| Compound | Case | Functional | Remark | Result |
|---|---|---|---|---|
| Si dangling bond (backed by three N) with P in place of the Si near the interface of SiO2 on Si3N4 (model 2) | in the amorphous Si3N4, 2.3 Å away from interface 1 | HSE06 | one site in one model | total spin moment in charge state +1 1 Bohr magnetons; shortest bond distance from the P atom, to a neighbouring N, charge state +1 1.620 Å; IAO-based partial atomic charge on P at total charge +1 1.43 e; largest Hirshfeld-projected spin on any one atom, an P atom, charge state +1 0.54 Bohr magnetons |
| Si dangling bond (backed by two C and one N) with an added F near the nitrided SiO2/4H-SiC(11-20) interface | site 0.7 Å into 4H-SiC from slab interface 2 | HSE06 | one site in one model | total spin moment in charge state 0 0.00 Bohr magnetons; shortest bond distance from the F atom, to a neighbouring Si, charge state 0 1.586 Å; IAO-based partial atomic charge on F at total charge 0 -0.53 e |
| one N atom on free-standing monolayer h-BN with a six-atom pore (one ring) whose 6 edge atoms are each terminated by one H | permeation TS | RPBE-D3(0) on r2SCAN+rVV10 geometries | changing places with one of the sheet's atoms may be far easier | total spin moment M_s 3 Bohr magnetons |
| Ga_i point defect near the interface of a-Al2O3 on a-InGaZn4O7 | located 0.2 Å inside the amorphous Al2O3 layer from interface 1, coordinated by 4 O at charge +3 and by 3 O + 2 Zn at charge +1 | HSE06 | one site in one model | total spin moment in charge state +2 1 Bohr magnetons; shortest bond distance from the Ga atom, to a neighbouring O, charge state +2 1.837 Å; IAO-based partial atomic charge on Ga at total charge +2 0.61 e; largest Hirshfeld-projected spin on any one atom, an Ga atom, charge state +2 0.29 Bohr magnetons |
| an O vacancy near the interface of nitrided SiO2 on Si(001) | 4.0 Å into the amorphous SiO2 from interface 1, at a site bonded to 2 Si | HSE06 | one site in one model | total spin moment in charge state +1 1 Bohr magnetons; minimum silicon–silicon separation across the vacancy in the +1 charge state 4.18 Å; largest Hirshfeld-projected spin on any one atom, an Si atom, charge state +1 0.65 Bohr magnetons |
| a Ge dangling bond (backed by two O and one Ge) with B in place of the Ge near the interface of GeO2 on Ge(001) (model 2) | 1.2 Å into the amorphous GeO2 from interface 1 | HSE06 | one site in one model | total spin moment in charge state +1 1 Bohr magnetons; shortest bond distance from the B atom, to a neighbouring O, charge state +1 1.266 Å; IAO-based partial atomic charge on B at total charge +1 0.72 e; largest Hirshfeld-projected spin on any one atom, an Ge atom, charge state +1 0.44 Bohr magnetons |
| defect-free freestanding 1H-WSe2 monolayer with one Se atom on it | permeation TS | HSE06-D3(BJ) on r2SCAN+rVV10 geometries | bonds of the sheet break open; new bonds form within the sheet; the top is a crossing of two spin states, not a saddle; changing places with one of the sheet's atoms may be far easier | total spin moment M_s 2 Bohr magnetons; calculated zone-center energy gap in a periodic sheet of 81 atoms 0.42 eV |
| one N atom on free-standing graphene with a trivacancy | as landed | rev-vdW-DF2 on r2SCAN+rVV10 geometries | bonds of the sheet break open | total spin moment M_s 1 Bohr magnetons |
| nickel adatom defect on an unsupported 2H-WS2 monolayer with 2% in-plane biaxial tensile strain | - | HSE06 | such sites, shapes and spins missed their lab check | total magnetic moment (spin only) in charge state +1 1 Bohr magnetons; shortest Ni–S bond length, charge state +1 2.26 Å; height of nickel above the surface atomic plane of the 2D layer (charge state +1) 1.21 Å; net Bader charge of Ni in the +1 charge state 0.63 e; total magnetic moment (spin only) in charge state 0 0.0 Bohr magnetons; shortest Ni–S bond length, charge state 0 2.13 Å |
| As vacancy near the pseudomorphic In0.5Ga0.5P/GaAs(001) interface | 2.1-Å depth into GaAs relative to interface 1, bonded to 4 Ga atoms | HSE06 | one site in one model | total spin moment in charge state -1 0.00 Bohr magnetons; minimum gallium–gallium separation across the vacancy in the -1 charge state 2.81 Å |
| C_O-H complex near the amorphous Al2O3/bixbyite In2O3(001) interface | in the amorphous Al2O3, 0.4 Å away from interface 1 | HSE06 | one site in one model | total spin moment in charge state 0 1 Bohr magnetons; largest Hirshfeld-projected spin on any one atom, an C atom, charge state 0 0.60 Bohr magnetons |
| one S atom on free-standing monolayer 1H-MoS2 with two S vacancies, one in each face and as close as they can be | permeation TS | HSE06-D3(BJ) on r2SCAN+rVV10 geometries | bonds of the sheet break open; changing places with one of the sheet's atoms may be far easier | total spin moment M_s 2 Bohr magnetons; calculated zone-center energy gap in a periodic sheet of 79 atoms 1.52 eV |
| added N atom at a regular Si-Si bond near the Si4O5N2/Si(001) interface | 1.0 angstroms inside the silicon from interface 1 | HSE06 | one site in one model | total spin moment in charge state 0 1 Bohr magnetons; shortest bond distance from the N atom, to a neighbouring Si, charge state 0 1.636 Å; IAO-based partial atomic charge on N at total charge 0 -0.98 e; largest Hirshfeld-projected spin on any one atom, an N atom, charge state 0 0.33 Bohr magnetons |
| Ti on Si's site near the interface of pseudomorphic Si0.75Ge0.25 on Si(001) | 2.1 Å into the Si0.75Ge0.25 from interface 1, at a site bonded to 4 Si | HSE06 | one site in one model | total spin moment in charge state -1 1 Bohr magnetons; shortest bond distance from the Ti atom, to a neighbouring Si, charge state -1 2.499 Å; IAO-based partial atomic charge on Ti at total charge -1 0.86 e; largest Hirshfeld-projected spin on any one atom, an Ti atom, charge state -1 0.87 Bohr magnetons |
| an As dangling bond (backed by one As, one Ga and one In) with added O near the interface of Al2O3 on As-terminated In0.5Ga0.5As(001) | 0.9 Å into the In0.5Ga0.5As from interface 1, the upper As-terminated (001) face of In0.5Ga0.5As against Al2O3 | HSE06 | one site in one model; the passivant also bonds to other atoms | total spin moment in charge state 0 1 Bohr magnetons; shortest bond distance from the O atom, to a neighbouring As, charge state 0 1.748 Å; IAO-based partial atomic charge on O at total charge 0 -0.79 e; largest Hirshfeld-projected spin on any one atom, an As atom, charge state 0 0.53 Bohr magnetons |
| Ga dangling bond (backed by three N) with the Ga replaced by Ge, near the interface of SiO2 on the polar faces of Al0.25Ga0.75N | Al0.25Ga0.75N side of interface 1 with SiO2 (Al0.25Ga0.75N(0001), metal polarity), distance 0.5 Å | HSE06 | one site in one model | total spin moment in charge state -1 1 Bohr magnetons; shortest bond distance from the Ge atom, to a neighbouring N, charge state -1 2.043 Å; IAO-based partial atomic charge on Ge at total charge -1 0.68 e; largest Hirshfeld-projected spin on any one atom, an Ga atom, charge state -1 0.53 Bohr magnetons |